First-principles data

Task: estimate the r²SCAN result for the (100) surface of PdAg2F5 [C2/c] (10.0 Å film) (remark: doubtful: it includes the strain energy of another functional's geometry).
Answer: surface energy per unit area 0.2 J m⁻²

Q: What does HSE06 give for the BaCs2S4Sn2 (010) surface [C2/m] (8.3 Å film)?
A: The surface energy per unit area is 0.1 J m⁻².

Q: What does HSE06 give for the GeS2Sc3 (11-20) surface [P-3m1] (7.4 Å film) (remark: doubtful: it includes the strain energy of another functional's geometry)?
A: The surface energy per unit area is 1.3 J m⁻².

Task: estimate the r²SCAN result for the ordered Cd0.4Zn0.6S (100) surface [C2] (13.2 Å film).
Answer: surface energy per unit area 0.9 J m⁻²

Task: estimate the HSE06 result for the Hf2ScSi2 (100) surface [P4/mbm] (14.0 Å film) (remark: doubtful: it includes the strain energy of another functional's geometry).
Answer: surface energy per unit area 2.2 J m⁻²

Q: What does vdW-DF-cx give for the BiIn3Te (010) surface [P21/m] (7.1 Å film) (remark: doubtful: it includes the strain energy of another functional's geometry)?
A: The surface energy per unit area is 0.4 J m⁻².

Task: estimate the HSE06 result for the Ag5IrSc6 (010) surface [Cmmm] (14.3 Å film) (remark: doubtful: it includes the strain energy of another functional's geometry).
Answer: surface energy per unit area 1.2 J m⁻²

Task: estimate the LDA result for the AsB4P3 (11-20) surface [P3m1] (8.1 Å film) (remark: doubtful: it includes the strain energy of another functional's geometry).
Answer: surface energy per unit area 1.8 J m⁻²

Q: What does r²SCAN+SOC give for the GaRhRuZr (110) surface [F-43m] (4.4 Å film) (remark: doubtful: it includes the strain energy of another functional's geometry)?
A: The surface energy per unit area is 2.0 J m⁻².

Task: estimate the PBEsol result for the CaScSe2 (100) surface [P4/nmm] (4.0 Å film).
Answer: surface energy per unit area 0.8 J m⁻²

Task: estimate the r²SCAN+SOC result for the full-Heusler AuBiSr2 (110) surface (5.6 Å film) (remark: doubtful: it includes the strain energy of another functional's geometry).
Answer: surface energy per unit area 0.5 J m⁻²

Task: estimate the MACE-MPA-0 (machine-learned potential) result for the LaO4Sb (001) surface [I41/a] (11.6 Å film).
Answer: surface energy per unit area 0.7 J m⁻²